Computed values

tetragonal B₂NP in I4̄2d (uniaxial strain ∥ [100]: -2%) was studied in r²SCAN (remark: without LO-TO splitting), where its ω_max(Γ) equals 948 cm^-1. Within SOGGA11, TaMoNiAl in F-43m (remark: without LO-TO splitting) is found to have an ω_max(Γ) of 269 cm^-1.